Calculated properties

With HSE06 on r²SCAN geometries, we obtain for a Ga atom (bonded to 4 O; 2.37 Å from the defect) at interstitial H (charge -1; as a hydroxyl; nearest metals Ga at 2.4 Å, Zn at 2.5 Å, Zn at 2.9 Å, Zn at 2.9 Å and Ga at 3.1 Å) in a-InGaZnO4 cooled at a rate of 3 × 10¹² K/s (remark: such values missed their lab check; a learned potential made the glass; metals trap two of the electrons, and in HSE06 such forms are almost never as stable as charge +1) a ⁷¹Ga NMR quadrupolar coupling parameter C_Q of -17.7 MHz.